First-principles data

Mg diffusion along the Σ11 (113)[1-10] symmetric tilt grain boundary in fcc Rh by RPBE (remark: the same calculation in r2SCAN missed its lab check) => Mg–V pair migration energy along [1-10] (Rh sites) 1.24 eV, Mg–V pair migration energy along [33-2] (Rh sites) 1.96 eV